Simulation summary

formula  space group  functional  remark  energy of formation [eV/atom]
TlSeS  P21/c  revTPSS  doubtful: it includes the strain energy of another functional's geometry  0.0
SrV2PdSe8  P-3  DFT-r2SCAN  -  -0.7
ordered Hf0.5Ti0.5Ni2  F-43m  DFT-r2SCAN  -  -0.4
ordered InP0.8Sb0.2  I-4  BEEF-vdW  doubtful: it includes the strain energy of another functional's geometry  -0.2
Rb2I2Br3Cl  R3m  DFT-PBEsol  -  -1.1
silver arsenide  Pm-3m  DFT-PBEsol  -  0.4
Rb2TeF4Br2  I4/mmm  DFT-PBEsol  -  -2.1
Mg4N2BrI  R-3m  DFT-HSE06  -  -0.9
ZrVNb2N4  Pmm2  DFT-r2SCAN  -  -1.4
CaPdSi  P4/nmm  SCAN  -  -0.7
InAlBP3  Cm  PBEsol+D3  -  -0.2
SnGe8C  R3m  PET-OMAD-S (machine-learned potential)  -  0.3
Mg3Sc2Os  P4/mmm  r²SCAN-L  -  -0.3
Al4S4IClBr2  P1  DFT (LDA)  doubtful: it includes the strain energy of another functional's geometry  -1.2
Lu4SnC2Sb  P-6m2  DFT-HSE06  -  -0.7
CaPd2Pt2Ag  Imm2  DFT-HSE06  -  -0.5
TiVAlN  P-6m2  DFT-r2SCAN  -  -1.1
Zr5In  P-62m  mBEEF  -  -0.1
PtCoZnGa  F-43m  vdW-DF2  not the ground state; doubtful: it includes the strain energy of another functional's geometry  -0.2
Cu5SnSb  P4/mmm  PET-OMat-S (machine-learned potential)  -  0.1
Ba8PdPtP2  C2/m  DFT-r2SCAN  -  -0.8
PbSnSSe  R-3m  DFT-HSE06  -  -0.5
Cs3SO4Br  P-43m  vdW-DF2  -  -1.9
YAu4  I4/mmm  DFT-HSE06  -  -0.5